Simulation summary

Ni2ScGe2 (space group I4/mmm), (100) surface plane, film thickness 3.9 Å
functional: BEEF-vdW
density of states within about 0.2 eV of the Fermi level: 0.677 states/eV per atom

Sn3Ag8 (space group C2/m), substitutional Ga on the Sn site (next to 11 Ag and 1 Sn), substituted fraction x = 1/9
functional: r²SCAN+SOC
remark: doubtful: it includes the strain energy of another functional's geometry
substitution energy: -0.12 eV

AlCu2Co2 (space group I4/mmm)
functional: PBEsol
volume: 11.1 Å³/atom

Al4RhIr, (010) thin film, about 7 Å thick, orientation given in the ordered crystal's axes, with cobalt in place of the outermost aluminum
functional: PBEsol
work function: 4.75 eV

gupeiite (triiron silicide)
functional: PBEsol+DMFT
largest lasting moment of a d shell in the paramagnet: 2.354 μB
largest instantaneous moment of a d shell: 2.616 μB

AgTeO3 (space group C2/m)
functional: rev-vdW-DF2
calculated band gap: 0.00 eV

RhKO2 (space group R-3m), substitutional Co on the Rh site, substituted fraction x = 1/7
functional: r²SCAN
lattice constant a: 3.166 Å
lattice constant c: 17.16 Å
mean distance from the doped site to its 6 nearest neighbours: 1.987 Å
change in volume per atom: -1.716 %

Ga5InP3As3 (space group P3m1), substitutional Zn on the In site, substituted fraction x = 1/4
functional: PBEsol
lattice constant a: 3.930 Å
lattice constant c: 19.64 Å
mean distance from the doped site to its 4 nearest neighbours: 2.383 Å
change in volume per atom: -1.386 %

HgInPSe (space group R3m), (11-20) surface, 6.3 Å film
functional: r²SCAN+SOC
electron affinity: 4.24 eV

Cd4Hg2S5Te (space group C222), neutral F interstitial, 24-atom cell, from the pure elements
functional: PBEsol
formation energy: -1.60 eV

AuCs2Sb (space group Cmcm)
functional: HSE06
calculated widest gap near the Fermi level: 1.786 eV
calculated gap between filled and empty levels: 1.786 eV

Cu2LuLaO2Se2 (space group P4mm), neutral O vacancy, 32-atom supercell
functional: TM
remark: doubtful
calculated widest gap near the Fermi level: 0.424 eV

CuCsC2 (space group P42/mmc), substitutional P on the C site, substituted fraction x = 1/16
functional: r²SCAN
net spin moment of the cell: 1 μB
largest spin moment on one atom: 0.261 μB

V7Ti5 (space group P-3m1), substitutional Ta on the Ti site (next to 6 V), substituted fraction x = 1/15
functional: r²SCAN+SOC
remark: doubtful: it includes the strain energy of another functional's geometry
substitution energy: -0.45 eV

CdPb2STe2 (space group P-3m1), (11-20) surface plane, film thickness 4.3 Å
functional: r²SCAN
calculated band gap: 1.49 eV

NiMoSi (space group Pnma), (100) surface plane, film thickness 8.9 Å
functional: SOGGA
density of states within about 0.2 eV of the Fermi level: 0.609 states/eV per atom

Ti4Ru5Ge (space group P4/mmm), (110) surface, 8.6 Å film
functional: PBEsol
remark: doubtful
density of states within about 0.2 eV of the Fermi level: 0.593 states/eV per atom

VGe2O6 (space group C2/c)
functional: CHGNet 0.3.0 (machine-learned potential)
lowest optical phonon at the zone centre (negative if imaginary): 46.99 cm⁻¹

GdAl2Si2 (space group P-3m1), Y substituting for Gd, 1 in 6
functional: PBEsol
substitution energy: 0.05 eV

ZnAs2F12 (space group P-1)
functional: r²SCAN+D3(BJ)
volume: 12.0 Å³/atom

HfTiRh6 (space group P4/mmm), neutral Ti-on-Hf antisite, 32-atom cell
functional: HSE06
density of states within about 0.4 eV of the Fermi level: 0.584 states/eV per atom

MgHg2SSe2 (space group Cmc21), (110) surface, 12.6 Å film
functional: LDA
ionization energy: 5.81 eV

PtRb2H4 (space group P42/mnm), neutral Rb vacancy, 56-atom supercell
functional: EV93
calculated widest gap near the Fermi level: 3.688 eV
calculated gap between filled and empty levels: 0.000 eV

ZnAl (space group P4/nmm), neutral Zn vacancy, 32-atom cell
functional: r²SCAN
remark: doubtful
density of states within about 0.4 eV of the Fermi level: 0.338 states/eV per atom